Computed values

1. Heusler GaMnCo₂ [Fm3̄m], Sb_Ga defect, substituted fraction x = 1/8: r²SCAN density of electronic states g(E) within roughly 0.4 eV on either side of the Fermi level 0.712 states/eV per atom, DOS spin polarization near EF 8.89 %, total magnetization of the cell 36.69 μB, maximum local spin moment 3.134 μB
2. V₃O₇ [Pmmn], neutral Va_O defect (site 1 of 3), 40-atom simulation cell: rVV10 (remark: doubtful: the moment doesn't fit the electron count, so bands are partly filled on this k-mesh) total magnetization of the cell 5.667 μB, maximum local spin moment 0.982 μB